Simulation summary

Formula	Symmetry	Case	Functional	Remark	Result	experiment
TiTaW2	P-3m1	-	r²SCAN+SOC	-	average DOS within approximately ±0.4 eV of the Fermi level 0.989 states/eV per atom	-
Y$_4$TaN$_5$	I4, #79	-	r2SCAN meta-GGA	-	atomic volume 13.7 A^3/atom	-
(010)-oriented Ni$_3$Sb$_2$As$_2$ surface	P2$_1$/c, #14	6.4 Å film	r2SCAN meta-GGA	-	workfunction 4.82 eV	-
LaIrCoP$_2$	I$\bar{4}$m2, #119	-	vdW-DF-cx	doubtful: it includes the strain energy of another functional's geometry	formation enthalpy -0.95 eV per atom	-
LaSbO$_4$ (lanthanum orthoantimonate)	C2/c, #15	(001) face, 6.1 Å film	DFT (PBEsol)	-	E$_{vac}$ − E$_{CBM}$ 3.62 eV	-
RbLi2BiCl6	R-3	-	MACE-MPA-0 (machine-learned potential)	-	bulk modulus K 14 GPa	-
Y$_2$PtAl	P4/mmm, #123	neutral antisite Pt on the Al sublattice, 32-atom cell, from the pure elements	HSE06 hybrid DFT	doubtful: it includes the strain energy of another functional's geometry	energy of formation -1.49 eV	-
AuOCl (gold oxychloride)	R$\bar{3}$, #148	substitutional H impurity at the O site, 1 in 12	r2SCAN meta-GGA	-	M$_{tot}$ per cell 1 μ_B; largest single-site spin moment (m$_{max}$) 0.200 μ_B	-
ZrNbAl$_4$	F$\bar{4}$3m, #216	neutral Nb vacancy, 24-atom cell	revTPSS	-	average DOS within approximately ±0.4 eV of the Fermi level 0.532 states/eV per atom	-
OsHBr$_2$Cl$_4$	C2/m, #12	-	r²SCAN+D3(BJ)	-	formation enthalpy -0.53 eV per atom	-
Ge$_2$Si	P$\bar{3}$m1, #164	-	r2SCAN meta-GGA	-	theoretical maximum gap around the Fermi energy 0.693 eV; theoretical electronic gap between occupied and empty levels 0.693 eV	-
stannite CZTSe	-	substitutional Hf impurity at the Sn site, 1 in 5	LC-ωPBE	-	theoretical maximum gap around the Fermi energy 5.688 eV; theoretical electronic gap between occupied and empty levels 5.688 eV	undoped Cu2ZnSnSe4 (kesterite, I-4): band gap = 1.05 eV (direct, at zone centre, diffuse reflectance and transmission)